Calculated properties

formula & symmetry & theory & result \\
\hline
Li$_2$PtGe & F-43m & DFT (r2SCAN) & share of sunlight that a flat surface absorbs 22 %; plasmonic quality −ε1/ε2 at 633 nm 3.87; reflectance at 633 nm 88 %; transmittance of daylight through a film 10 nm thick 63 %; contrast of the reflectance between polarisations at 633 nm 0 points; ratio of the second-greatest to the greatest of the three principal plasma energies 1 \\
CdCl$_2$ & R-3m & r2SCAN+rVV10 & density-of-states mass of the electrons 0.378 mₑ; electron mass in the lightest direction 0.368 mₑ; electron mass in the heaviest direction 0.424 mₑ; electrons' distance to the next band at their edge 2.61 eV; density-of-states mass of the holes 11.72 mₑ; hole mass in the lightest direction 1.048 mₑ \\